Compound; Symmetry; Case; Method; Remark; Result
B1 MgO; -; Fe substituting for Mg (FeMg), defect conc. 1E20/cm3, q = +1, 5 unpaired e⁻, excl. free-carrier scattering; r2SCAN + T-matrix and Boltzmann transport; "this method missed its lab check on dopants that give free carriers; the defect's scattering is probably a little low; leaves out scattering by the defect's spin or reorientation"; "lattice thermal conductivity (T = 300 K, boundary mean free path Λ_b = 20 nm) 17.7 W/mK; lattice thermal conductivity (T = 300 K, boundary mean free path Λ_b = 100 nm) 27.9 W/mK; lattice thermal conductivity (T = 300 K, boundary mean free path Λ_b = 1000 nm) 37.4 W/mK"
wurtzite GaN; P63mc; Mg on Ga's site, charge -1, no free-carrier scattering, 1e20 defects/cm³, averaged over directions; HSE06 (partly with r2SCAN force constants) + T-matrix and Boltzmann transport; "the same calculation in r2SCAN missed its lab check on dopants that give free carriers; the defect's scattering is probably a little low"; LTC at room temperature with the defect modelled solely by changes in interatomic force constants 192 W/mK
4H-SiC; -; Mg substituting for C (MgC), 4H, Mg_C(k), q = +2, 2 unpaired spins, relaxed off-center, no phonon–carrier scattering, n_def = 1×10²⁰ cm⁻³, orientational average; r2SCAN + T-matrix and Boltzmann transport; "this method missed its lab check on dopants that give free carriers; the defect's scattering is probably a little low; leaves out scattering by the defect's spin or reorientation; may not be converged in the phonon mesh"; "lattice thermal conductivity (T = 300 K, boundary mean free path Λ_b = 20 nm) 21.6 W/mK; lattice thermal conductivity (T = 300 K, boundary mean free path Λ_b = 100 nm) 42.4 W/mK; lattice thermal conductivity (T = 300 K, boundary mean free path Λ_b = 1000 nm) 72.5 W/mK"
bixbyite In₂O₃; Ia3̄; Co substituting for In (CoIn), indium site of S₆ point symmetry, uncharged, [defect] = 1 × 10²⁶ m⁻³; HSE06 (partly with r2SCAN force constants) + T-matrix and Boltzmann transport; the same calculation in r2SCAN missed its lab check; "lattice thermal conductivity (T = 300 K, boundary mean free path Λ_b = 20 nm) 3.63 W/mK; lattice thermal conductivity (T = 300 K, boundary mean free path Λ_b = 100 nm) 5.96 W/mK; lattice thermal conductivity (T = 300 K, boundary mean free path Λ_b = 1000 nm) 9.86 W/mK"
C; Fd-3m; interstitial Cu, charge +1, no free-carrier scattering, 1e20 defects/cm³; HSE06 (partly with r2SCAN force constants) + T-matrix and Boltzmann transport; "the same calculation in r2SCAN missed its lab check on dopants that give free carriers; may not be converged in the phonon mesh; from a small supercell, whose images affect the defect strongly"; "lattice thermal conductivity (T = 300 K, boundary mean free path Λ_b = 20 nm) 56.0 W/mK; lattice thermal conductivity (T = 300 K, boundary mean free path Λ_b = 100 nm) 129 W/mK; lattice thermal conductivity (T = 300 K, boundary mean free path Λ_b = 1000 nm) 217 W/mK"
zinc-blende GeSi; F-43m; Cu on Ge's site, ordered model, charge -1, no free-carrier scattering, 1e20 defects/cm³; r2SCAN + T-matrix and Boltzmann transport; "this method missed its lab check on dopants that give free carriers; rough, as its electronic state depends on the k-points; the real, disordered material conducts heat much less well; sensitive to a small gap between the defect's levels"; "lattice thermal conductivity (T = 300 K, boundary mean free path Λ_b = 20 nm) 7.26 W/mK; lattice thermal conductivity (T = 300 K, boundary mean free path Λ_b = 100 nm) 13.4 W/mK; lattice thermal conductivity (T = 300 K, boundary mean free path Λ_b = 1000 nm) 19.2 W/mK"
cubic InP; F4̄3m; La substituting for In (LaIn), uncharged defects, concentration 1×10^20 cm^-3; PBEsol (partly with r2SCAN force constants) + T-matrix and Boltzmann transport; "the same calculation in r2SCAN missed its lab check; from a small supercell, whose images affect the defect strongly"; "phonon thermal conductivity at room temperature with the defect's mass mismatch but unchanged force constants 43.6 W/mK; LTC at room temperature with the defect modelled solely by changes in interatomic force constants 16.7 W/mK"
2H-AlN; -; Ce substituting for Al (CeAl), q = +1, defect density 1×10²⁰ cm⁻³, without phonon-carrier scattering; r2SCAN + T-matrix and Boltzmann transport; "this method missed its lab check on dopants that give free carriers; the defect's scattering is probably a little low"; "κ_lat perpendicular to c at room temperature 108 W/mK; lattice thermal conductivity along the c axis at room temperature 113 W/mK"